crystal  space group  case  functional  result
Ni4Rh(110) surface  No. 87  7.9 Å thin film  PBEsol+DMFT  largest paramagnetic-state d-shell local moment at long times 0.610 μB; maximum short-time (τ = 0) d-shell moment 1.222 μB; quasiparticle mass enhancement factor m*/mb 2.201
D03-ordered AlFe3  -  -  PBEsol+DMFT  largest paramagnetic-state d-shell local moment at long times 2.296 μB; maximum short-time (τ = 0) d-shell moment 2.597 μB
Nb4NiP  P4/mcc  neutral P-on-Ni antisite, 24-atom cell  PBEsol+DMFT  largest paramagnetic-state d-shell local moment at long times 0.109 μB; maximum short-time (τ = 0) d-shell moment 1.739 μB
Fe3HoB2  No. 191  -  PBEsol+DMFT  largest paramagnetic-state d-shell local moment at long times 0.654 μB; maximum short-time (τ = 0) d-shell moment 1.819 μB; quasiparticle mass enhancement factor m*/mb 1.851